| compound | symmetry | functional | incompressibility [GPa] | lab value |
|---|---|---|---|---|
| hexagonal La2Cd6Sn3 | P-62m, #189 | DFT-r2SCAN | 60 | - |
| Tb3Co2Ge4 | C2/m | DFT-r2SCAN | 98 | - |
| Ca4InO5 | I4/m | DFT-PBEsol | 115 | - |
| monoclinic CdZn2Te3 | Cc, #9 | DFT-r2SCAN | 47 | - |
| La2Mn2Si2N | C2/m | DFT-r2SCAN | 86 | - |
| monoclinic CuWO3F2 | P2_1/m, #11 | r²SCAN+U | 84 | - |
| orthorhombic Hf3BN2 | Immm, #71 | DFT-r2SCAN | 241 | - |
| Ba4Mg | I4/mmm | r²SCAN+rVV10 | 10 | - |
| spinel ZnCr2O4 | - | r²SCAN+U | 199 | bulk modulus 183.1 GPa (spinel) |
| tetragonal NdScSb | I4/mmm, #139 | DFT-r2SCAN | 70 | - |
| spinel LiTi2O4 | Fd-3m, #227 | DFT-r2SCAN | 140 | - |
| KNiSbO4 | C2 | r²SCAN+U | 75 | - |
| tetragonal BeSiSb2 | I-42d, #122 | r²SCAN+rVV10 | 64 | - |
| orthorhombic C4N6 | Cmce, #64 | r²SCAN+rVV10 | 12 | - |
| monoclinic Hf3ZrO8 | P2, #3 | DFT-r2SCAN | 182 | - |
| NbW4Si10 | I4/mmm | DFT-r2SCAN | 223 | - |